Calculated properties

Calculations on a (110)-oriented surface of Pb₂SeTe [#99] (6.3 Å slab) with GGA-PBEsol yield an ionization potential of 4.47 eV.